DFT results

When a Cl atom (bonded to Al of the surface) of reacted SiMe3Cl (split into C3H9Si (on O) and Cl (on Al)) on Al2O3 (amorphous, bare surface) (surface concentration Γ = 0.90 nm⁻²) is calculated with PBEsol ΔSCF on r2SCAN+rVV10 geometries (remark: its lab check passed, but had no case like this; one small patch, and a learned potential made the glass; other products may be lower), the Cl 2p3/2 core ionization energy (relative to the vacuum level of the surface with no adsorbate, calibrated using one experimental peak) is 204.41 eV.
We ran r2SCAN ΔSCF on r2SCAN+rVV10 geometries on a Cl atom (bonded to Cl; accepting an H bond from N) of intact adsorbed Cl2 on amine-functionalized monoclinic HfO2(001) bearing 3.8 bridging NH2 and 3.8 bridging OH groups per square nanometer (surface concentration Γ = 0.95 nm⁻²) (remark: its lab check passed, but had no case like this; the surface is metastable, as it has a lower form; at best metastable, as a reacted form is lower; a bond of the surface opens) and found that its Cl 2p3/2 core ionization energy (relative to the vacuum level of the surface with no adsorbate, calibrated using one experimental peak) is 201.92 eV.